DFT results

We ran optB88-vdW//rev-vdW-DF2 on Ta(CH3)3Cl* + AlH3Cl* -> TaH(CH3)3Cl* + AlH2Cl* on Al-terminated Al3Ta (110) (remark: the same calculation in rev-vdW-DF2 missed its lab check) and found that its activation barrier from the separately adsorbed reactants is 0.54 eV.
We ran RPBE//rev-vdW-DF2 on the conversion of adsorbed CH3N(C)CH2CCH2 and adsorbed oxygen into adsorbed CH3N(C)CH2CCH and adsorbed OH on Ni(111) and found that its activation barrier from the separately adsorbed reactants is 0.93 eV.
We ran optB88-vdW//rev-vdW-DF2 on the reaction CH3C(O)C(CH)CH2* + O* → CH2C(CH)C(CH2)O* + OH* on Ru(10-11) (remark: the same calculation in rev-vdW-DF2 missed its lab check; the barrier may be too low, as DFT didn't follow the whole path) and found that its activation barrier from the separately adsorbed reactants is 1.28 eV.
We ran rev-vdW-DF2 on MoF5* + B* → MoF4* + BF* on Mo(110) predosed to 23.2 B per nm² (cell cross-section 1.12 nm^2) (remark: this method missed its lab check on clean surfaces' barriers; a ligand has nearly left the adsorbed molecule; the barrier may be too high, as the path starts above the reactants' lowest state; only an estimate, as no saddle converged) and found that its activation barrier from the separately adsorbed reactants is 1.41 eV.
We ran rev-vdW-DF2 on the reaction Mo(NH)I3* + H* → Mo(NH)I2* + HI* on Mo/N-terminated β-Mo2N(001) (remark: this method missed its lab check; the program warned about an electronic state; close to its periodic image, so may depend on the cell's size; only an estimate, as no saddle converged) and found that its activation barrier from the separately adsorbed reactants is 2.48 eV.
When the conversion of adsorbed WF6 and adsorbed boron into adsorbed WF5 and adsorbed BF on W(110) is calculated with optB88-vdW//rev-vdW-DF2 (remark: the same calculation in rev-vdW-DF2 missed its lab check; an adsorbed state has a lower form, perhaps behind a barrier; DFT didn't follow the whole path), the activation barrier from the separately adsorbed reactants is 0.59 eV.
We ran r2SCAN+rVV10//rev-vdW-DF2 on the surface reaction TiCpCl3(ads) + AlI2(ads) → TiCpCl2(ads) + AlClI2(ads) on Al-terminated γ-TiAl(110) (remark: the same calculation in rev-vdW-DF2 missed its lab check; the energy of spin polarization is rev-vdW-DF2's; the saddle is only one stage's, and another may be higher; DFT didn't follow the whole path; the slab's lower magnetic state isn't used; further bonds break past the saddle) and found that its activation barrier from the separately adsorbed reactants is 0.25 eV.
When MoCl4* + SiI3* → MoCl3* + SiClI3* on tetragonal MoSi2(112) (Si termination) is calculated with optB88-vdW//rev-vdW-DF2 (remark: the same calculation in rev-vdW-DF2 missed its lab check; the surface itself rearranges; further bonds break past the saddle), the activation barrier from the separately adsorbed reactants is 0.40 eV.
When the conversion of adsorbed CH3CH2OH and adsorbed iodine into adsorbed CH3CH2O and adsorbed HI on Cu(111) is calculated with optB88-vdW//rev-vdW-DF2 (remark: the same calculation in rev-vdW-DF2 missed its lab check; only an estimate, as no saddle converged), the activation barrier from the separately adsorbed reactants is 1.56 eV.
When the reaction Ti(CH3CH(CH3)O)2(NH)* + H* → Ti(CH3CH(CH3)O)(NH)* + CH3CH(CH3)OH* on N/Ti-terminated TiN(100) is calculated with RPBE//rev-vdW-DF2 (remark: the saddle is only one stage's, and another may be higher; DFT didn't follow the whole path), the activation barrier from the separately adsorbed reactants is 1.48 eV.
We ran RPBE//rev-vdW-DF2 on the reaction TaCp(CO)4* + H* → Ta(CO)4* + CpH* on Si-terminated TaSi2(10-12) (remark: the surface itself rearranges; a lower path, on which other bonds change too, may exist; DFT didn't follow the whole path) and found that its activation barrier from the separately adsorbed reactants is 1.36 eV.
When the reaction RhCl3* + AlCl2* → AlCl3* + RhCl2* on the Al/Rh-terminated RhAl(110) surface is calculated with optB88-vdW//rev-vdW-DF2 (remark: the same calculation in rev-vdW-DF2 missed its lab check; the path may rise further; only an estimate, as no saddle converged), the activation barrier from the separately adsorbed reactants is 0.36 eV.
When Si2H6* + Cl* → SiH3SiH2* + HCl* on Rh(111) predosed to 6.0 Cl per nm² (cell cross-section 1.01 nm^2) is calculated with r2SCAN+rVV10//rev-vdW-DF2 (remark: the same calculation in rev-vdW-DF2 missed its lab check on clean surfaces' barriers; it may split as it lands; the path may rise further; only an estimate, as no saddle converged; the slab's lower magnetic state isn't used), the activation barrier from the separately adsorbed reactants is 0.24 eV.
We ran optB88-vdW//rev-vdW-DF2 on the reaction Ir(MeCp)(cod)* + O* → Ir(cod)* + cyclo[C(CH3)(O)CHCHCHCH]* on Ir(111) (cod: 1,5-cyclooctadiene) (remark: the same calculation in rev-vdW-DF2 missed its lab check; the path may rise further; only an estimate, as no saddle converged) and found that its activation barrier from the separately adsorbed reactants is 0.45 eV.
We ran rev-vdW-DF2 on HCl_ads + O_ads -> OH_ads + Cl_ads on CoSi2(110) (mixed Co/Si-terminated) (remark: this method missed its lab check; a lower minimum lies just before the saddle; the top lies below the separated reactants or products) and found that its activation barrier from the separately adsorbed reactants is -0.20 eV.
We ran rev-vdW-DF2 on the reaction TiCpCl3* + SiH3* → TiCpCl2* + SiH3Cl* on Si-terminated C54-TiSi2(111) (remark: this method missed its lab check; only an estimate, as no saddle converged) and found that its activation barrier from the separately adsorbed reactants is 0.46 eV.
When the reaction Sc(N(CH3)2)2* + H* → Sc(N(CH3)2)* + HN(CH3)2* on Al/Sc-terminated Al3Sc(111) is calculated with rev-vdW-DF2 (remark: this method missed its lab check; the saddle is only one stage's, and another may be higher; DFT didn't follow the whole path), the activation barrier from the separately adsorbed reactants is 1.29 eV.
When the reaction Si3H8* + Cl* → SiH3SiH2SiH2* + HCl* on Si-terminated TiSi(210) (axes b < c < a) is calculated with rev-vdW-DF2 (remark: this method missed its lab check; an adsorbate has partly split; a lower path, on which other bonds change too, may exist), the activation barrier from the separately adsorbed reactants is 1.50 eV.
We ran r2SCAN+rVV10//rev-vdW-DF2 on the surface reaction N2H4(ads) + Cl(ads) → NH2NH(ads) + HCl(ads) on Hf/N-terminated HfN(100) (remark: the same calculation in rev-vdW-DF2 missed its lab check; the program warned about an electronic state; freeing the products takes more than this barrier; probably too high; only an estimate, as no saddle converged; a reactant or product has no intact minimum) and found that its activation barrier from the separately adsorbed reactants is 1.85 eV.
When the reaction of the adsorbed tetramethylethylenediamine complex Ni(tmeda)Cl2 with adsorbed AlI2 to yield the adsorbates Ni(tmeda)Cl and AlClI2 on NiAl(110) terminated by aluminum and nickel (tmeda: tetramethylethylenediamine) is calculated with optB88-vdW//rev-vdW-DF2 (remark: the same calculation in rev-vdW-DF2 missed its lab check; further bonds break past the saddle; the top lies below the separated reactants or products), the activation barrier from the separately adsorbed reactants is -0.03 eV.
When the conversion of adsorbed CH3C(CH)N and adsorbed oxygen into adsorbed CH3C(C)N and adsorbed OH on Co(0001) is calculated with rev-vdW-DF2 (remark: this method missed its lab check), the activation barrier from the separately adsorbed reactants is 1.20 eV.
When Al(CH3)2Cl* + TiBr4* -> Al(CH3)2BrCl* + TiBr3* on Al-terminated Al3Ti (110) is calculated with RPBE//rev-vdW-DF2 (remark: an adsorbate has partly split; the program warned about an electronic state; only an estimate, as no saddle converged), the activation barrier from the separately adsorbed reactants is 0.47 eV.